Relaxed structures from a DFT study of the reaction PH3(g) → PH2* + H* (dissociative adsorption) at the two atoms of one dimer (bare Si and bare Si) on clean Si(001)-2×1, with one Ge atom just under the site

They can include metastable forms and reference structures, such as a clean host or a free molecule. Learned potentials proposed many of the starting structures, and made any amorphous part.

A slab (GeH35PSi111), relaxed in r2SCAN+rVV10 with the first 64 atoms held:
148
Lattice="15.3748 0 0 0 15.3748 0 0 0 25" pbc="T T F"
H 1.922 0.789 6
H 5.766 0.789 6
H 9.609 0.789 6
H 13.453 0.789 6
H 1.922 3.055 6
H 5.766 3.055 6
H 9.609 3.055 6
H 13.453 3.055 6
H 1.922 4.633 6
H 5.766 4.633 6
H 9.609 4.633 6
H 13.453 4.633 6
H 1.922 6.899 6
H 5.766 6.899 6
H 9.609 6.899 6
H 13.453 6.899 6
H 1.922 8.476 6
H 5.766 8.476 6
H 9.609 8.476 6
H 13.453 8.476 6
H 1.922 10.742 6
H 5.766 10.742 6
H 9.609 10.742 6
H 13.453 10.742 6
H 1.922 12.32 6
H 5.766 12.32 6
H 9.609 12.32 6
H 13.453 12.32 6
H 1.922 14.586 6
H 5.766 14.586 6
H 9.609 14.586 6
H 13.453 14.586 6
Si 1.922 1.922 6.968
Si 5.766 1.922 6.968
Si 9.609 1.922 6.968
Si 13.453 1.922 6.968
Si 1.922 5.766 6.968
Si 5.766 5.766 6.968
Si 9.609 5.766 6.968
Si 13.453 5.766 6.968
Si 1.922 9.609 6.968
Si 5.766 9.609 6.968
Si 9.609 9.609 6.968
Si 13.453 9.609 6.968
Si 1.922 13.453 6.968
Si 5.766 13.453 6.968
Si 9.609 13.453 6.968
Si 13.453 13.453 6.968
Si 0 1.922 8.327
Si 3.844 1.922 8.327
Si 7.687 1.922 8.327
Si 11.531 1.922 8.327
Si 0 5.766 8.327
Si 3.844 5.766 8.327
Si 7.687 5.766 8.327
Si 11.531 5.766 8.327
Si 0 9.609 8.327
Si 3.844 9.609 8.327
Si 7.687 9.609 8.327
Si 11.531 9.609 8.327
Si 0 13.453 8.327
Si 3.844 13.453 8.327
Si 7.687 13.453 8.327
Si 11.531 13.453 8.327
Si 3.881 0.001 9.695
Si 7.652 0.001 9.694
Si 11.572 0 9.676
Si 15.33 0 9.674
Si 3.887 3.842 9.672
Si 7.65 3.845 9.678
Si 11.569 3.841 9.692
Si 15.336 3.843 9.693
Si 3.874 7.689 9.69
Si 7.65 7.687 9.693
Si 11.573 7.688 9.672
Si 15.325 7.688 9.674
Si 3.891 11.531 9.674
Si 7.65 11.53 9.677
Si 11.571 11.533 9.691
Si 15.339 11.531 9.693
Si 1.904 0 10.942
Si 9.623 0.003 10.947
Si 1.938 3.843 10.938
Si 9.602 3.842 10.948
Si 1.899 7.689 10.939
Si 9.626 7.688 10.94
Si 1.941 11.532 10.938
Si 9.602 11.531 10.944
Si 5.765 3.84 11.123
Si 13.448 7.686 11.127
Si 5.769 11.532 11.126
Si 13.452 15.372 11.125
Si 5.767 0.003 11.16
Si 13.451 3.844 11.158
Si 5.757 7.693 11.15
Si 13.453 11.53 11.157
Si 1.923 1.924 12.268
Si 9.611 1.922 12.279
Si 1.905 5.766 12.263
Si 9.624 5.764 12.257
Si 1.916 9.611 12.267
Si 9.613 9.613 12.262
Si 1.922 13.452 12.268
Si 9.608 13.454 12.27
Si 13.452 1.905 12.548
Si 5.727 5.755 12.529
Si 13.441 9.595 12.549
Si 13.449 13.465 12.549
Si 5.77 1.938 12.557
Si 13.435 5.778 12.551
Si 5.768 9.623 12.55
Si 5.767 13.44 12.55
Si 0.105 1.808 13.8
Si 11.432 1.802 13.809
Si 3.738 2.038 13.804
Si 7.796 2.03 13.817
Si 3.719 5.651 13.796
Ge 7.787 5.669 13.787
Si 0.091 5.876 13.799
Si 11.412 5.888 13.811
Si 0.096 9.498 13.799
Si 11.417 9.478 13.809
Si 3.737 9.726 13.8
Si 7.816 9.717 13.766
Si 3.739 13.341 13.802
Si 7.792 13.341 13.805
Si 0.104 13.564 13.8
Si 11.422 13.559 13.805
Si 2.865 0.001 14.532
Si 0.972 3.844 14.534
Si 10.561 3.838 14.527
Si 2.849 7.691 14.519
Si 0.975 11.529 14.536
Si 10.551 11.518 14.521
Si 8.67 15.37 14.537
Si 8.564 7.721 14.774
Si 8.328 11.52 15.238
Si 0.643 -0.001 15.258
Si 3.197 3.846 15.265
Si 8.349 3.825 15.283
Si 0.633 7.687 15.254
Si 10.921 7.688 15.32
Si 3.201 11.532 15.264
Si 10.892 15.367 15.264
H 6.203 7.75 16.906
P 7.61 7.722 16.857
H 7.907 6.598 17.648
H 7.951 8.792 17.704
